Computed values

compound & symmetry & method & RPA energy relative to the other polymorph [meV per atom] \\
\hline
θ-CuAl2 & I4/mcm & the RPA on two polymorphs (on r²SCAN's orbitals) & 31 \\